With PET-OMAD-S (machine-learned potential), we obtain for YTe (P-6m2, #187) a stiffness matrix element C44 of 54.27 GPa, a Hill-averaged Poisson ratio of 0.233, a speed of sound (longitudinal, polycrystalline) of 4.338 km/s, a S-wave velocity of the polycrystalline material of 2.561 km/s and a θD from the mean sound velocity of 277.2 K.
With LDA, we obtain for GaB2As2Sb (I-4m2, #119) a stiffness matrix element C44 of 88.68 GPa, a Hill-averaged Poisson ratio of 0.210, a Vickers hardness predicted by an empirical model of 11.40 GPa, a speed of sound (longitudinal, polycrystalline) of 5.987 km/s, a S-wave velocity of the polycrystalline material of 3.625 km/s and a θD from the mean sound velocity of 459.6 K.
With PBEsol, we obtain for La2O2Se (P-3m1) a stiffness matrix element C44 of 62.17 GPa, a maximum zone-centre vibrational frequency of the computational cell of 447.3 cm^-1, a Hill-averaged Poisson ratio of 0.284, a speed of sound (longitudinal, polycrystalline) of 5.129 km/s, a S-wave velocity of the polycrystalline material of 2.819 km/s and a θD from the mean sound velocity of 344.0 K.
With PET-OMat-S (machine-learned potential), we obtain for Al2Ta3Ti3 (R32, #155) a stiffness matrix element C44 of 60.33 GPa, a Hill-averaged Poisson ratio of 0.354, a speed of sound (longitudinal, polycrystalline) of 4.702 km/s, a S-wave velocity of the polycrystalline material of 2.234 km/s and a θD from the mean sound velocity of 290.2 K.